Computed values

| formula | symmetry | system | functional | remark | result |
|---|---|---|---|---|---|
| a-Al$_2$O$_3$ with a surface OH coverage of 7.2 per nm² | - | reaction Mo(CO)6 → Mo(CO)5* + CO at a full inhibitor layer of butylphosphonic acid (bound by BuPO3H2 + OH* → PC4H10O3* + H2O; 5.4 per nm²), less one molecule per cell,, in-plane cell area 1.11 nm², pressure of the gas 10 Pa | transition-state theory on ωB97M-V//r2SCAN+rVV10 | not checked against measurements; from a constrained structure, not a true saddle; one patch of a glass that a learned potential made; the final products' energy is unknown; the reference layer relaxed to a lower form; the slab has a lower form; with estimated vibrations | log10 of net reaction events per site per second at 150 °C, disregarding competing reactions -52.0; log10 of net reaction events per site per second at 250 °C, disregarding competing reactions -42.1; log10 of net reaction events per site per second at 350 °C, disregarding competing reactions -35.4 |
| gaseous SnF(OH)3⁻ | - | doublet, anion of: fluorotrihydroxotin | ωB97X-D3(BJ) | - | q$_{Hirshfeld}$(Sn) 0.41 e; q$_{Hirshfeld}$(F) -0.42 e; minimum Hirshfeld fragment charge q(OH) of one hydroxo ligand -0.33 e; highest sum of O and H Hirshfeld charges within one hydroxo ligand -0.32 e; Hirshfeld spin density on Sn 0.61; Hirshfeld spin density on F 0.11 |
| amorphous InGaZnO4 | - | O atom (bonded to 1 In, 1 Ga and 2 Zn; 3.30 Å from the defect) at interstitial H (charge +1; as a hydroxyl; nearest metals In at 2.6 Å, In at 2.7 Å, Ga at 3.0 Å, Ga at 3.0 Å and Zn at 3.4 Å) | r²SCAN | such values missed their lab check; a learned potential made the glass | C_Q (e²qQ/h) of ¹⁷O 3.69 MHz; η (EFG) 0.47 |
| amorphous oxide with a metal composition of In:Ga:Zn = 4:1:1 | - | In atom (bonded to 5 O at 2.03 to 2.22 Å), quenched structure 3, no defects | HSE06 on r2SCAN geometries | such values missed their lab check, which had only other elements; a learned potential made the glass | quadrupole coupling constant C_Q of ¹¹⁵In 151 MHz |
| interstitial F at the Σ3 (112)[1-10] symmetric tilt grain boundary in fluorite CoSi2 | - | areal solute density 0.96 atoms/nm² | r²SCAN | not checked against measurements | segregation energy relative to the equivalent site in bulk CoSi$_2$ (negative if bound), most stable site -2.56 eV |
| CO$_2$ on N/Ti-terminated TiN(100) | - | - | optB88-vdW//rev-vdW-DF2 | the same calculation in rev-vdW-DF2 missed its lab check on binding energies | harmonic Gibbs free energy of adsorption at 10 Pa and 200 °C 0.33 eV; harmonic Gibbs free energy of adsorption at 10 Pa and 300 °C 0.58 eV; harmonic Gibbs free energy of adsorption at 10 Pa and 400 °C 0.83 eV |
| SiFI2* ⟶ SiI2* + F* dissociation on the mixed Ru/Si-terminated (110) facet of RuSi (CsCl type) | - | - | harmonic transition-state theory on rev-vdW-DF2 | this method missed its lab check on barriers | log10 of the forward rate constant in s⁻¹ at 200 °C -1.7; log10 of the forward rate constant in s⁻¹ at 300 °C 0.8; log10 of the forward rate constant in s⁻¹ at 400 °C 2.5; log10 of the reverse reaction rate per site in s⁻¹ at unit coverages and 300 °C 9.9 |
| Mo(cyclo-C(CHCH$_3$)CHCHCHCH)* → Mo* + cyclo-C(CHCH$_3$)CHCHCHCH* on Mo(110) | - | - | harmonic transition-state theory on optB88-vdW//rev-vdW-DF2 | the same calculation in rev-vdW-DF2 missed its lab check on barriers; the barrier may be far too high, as the path may not begin at the reactant's lowest pose | log10 of the forward rate constant in s⁻¹ at 200 °C 10.2; log10 of the forward rate constant in s⁻¹ at 300 °C 10.7; log10 of the forward rate constant in s⁻¹ at 400 °C 11.1; log10 of the reverse reaction rate per site in s⁻¹ at unit coverages and 300 °C 9.4 |
| HfZrO$_4$ | #7 | Ga$_{Hf}$ center, spin magnetic moments of 0 and 1 μB in charge states -1 and -2, respectively | r²SCAN | one charge is never the lowest (negative U); one charge would lose its carrier to a band; the host also self-traps holes; such energies were too low in their lab check | vertical emission energy for recombination of a valence band hole with the defect in charge state -2 3.47 eV |
| Al$_3$Ti | #139 | hop of a host Ti atom into an adjacent Ti vacancy, 3.83 Å hop along (0, -1, 0) in fractional coordinates, D0_22 phase | LAK + a wind-force scattering model | the same calculation in r2SCAN missed its lab check; another atom leaves its site on the way; its sign is often wrong in transition metals | K (= Z*$_w$·ρ, j ∥ jump direction, negative along the electron flow) -659 μΩ cm |
| Sc-doped wurtzite AlN with Sc on 25% of cation sites | - | (0001) epitaxial film, biaxial strain of -3%, alloy modelled by one Al$_{36}$Sc$_{12}$N$_{48}$ SQS, spatially uniform P reversal passing through hexagonal BN-like layers | LDA | not checked against measurements | barrier height for polarization switching 488.7 meV per formula unit; total energy change on polarization reversal with the dopant configuration frozen 3.5 meV per formula unit |
| CH2CHCCH adsorbed on Al/Rh-terminated RhAl(110) | - | - | detailed balance with unit sticking on optB88-vdW//rev-vdW-DF2 | the same calculation in rev-vdW-DF2 missed its lab check on binding energies | lg(k$_{des}$/s⁻¹) at T = 200 °C -3.6; lg(k$_{des}$/s⁻¹) at T = 300 °C 0.3; lg(k$_{des}$/s⁻¹) at T = 400 °C 3.1 |
| reaction Rh(CH2CHCHCH2)Cp(g) + 25/2 H2(g) → Rh(s) + 9 CH4(g) | - | - | ωB97M-V with measured sublimation enthalpies | this method missed its lab check | 298 K reaction enthalpy -10.45 eV |
| bare Ir(111) | - | reaction NH3 → NH2* + H* (dissociative adsorption), 1.02 nm² cell | RPBE//r2SCAN+rVV10 | r2SCAN+rVV10 missed its lab check on barriers | surface reaction barrier from the adsorbed reactant, E$_{act}$ 1.40 eV; TS energy vs. separated reactants 0.73 eV; E$_a$,rev 0.84 eV |
| amorphous oxide with a metal composition of In:Ga:Zn = 5:1:3 | - | In atom (bonded to 6 O at 2.04 to 2.41 Å) (the higher in coupling of 2 such), quenched structure 4, no defects | LAK on r2SCAN geometries | such values missed their lab check, which had only other elements; a learned potential made the glass | quadrupole coupling constant C_Q of ¹¹⁵In 191 MHz |
| the gas-phase dissociative electron attachment e⁻ + MoF5(SH) → MoF5⁻ + SH | - | - | r2SCAN-D4//ωB97X-D3(BJ) | not checked against measurements | thermochemical threshold at 0 K -1.22 eV |